DFT results

| crystal | space group | method | result |
|---|---|---|---|
| orthorhombic molybdenum trioxide (MoO3) | Pna2_1 | r2SCAN meta-GGA | mean Bader basin volume (Mo) 9.1 Å³; mean Bader basin volume (O) 14.8 Å³ |
| tetragonal CeMg5Ru2 | P4_2/ncm | r2SCAN meta-GGA | mean Bader basin volume (Ce) 22.8 Å³; mean Bader basin volume (Mg) 9.3 Å³; mean Bader basin volume (Ru) 48.6 Å³ |
| monoclinic Tl3VBr7 | C2 | r2SCAN+U+rVV10 | mean Bader basin volume (Tl) 30.2 Å³; mean Bader basin volume (V) 10.2 Å³; mean Bader basin volume (Br) 34.2 Å³ |
| CaScPd6 | P4/mmm | r2SCAN meta-GGA | mean Bader basin volume (Ca) 11.4 Å³; mean Bader basin volume (Sc) 9.8 Å³; mean Bader basin volume (Pd) 18.3 Å³ |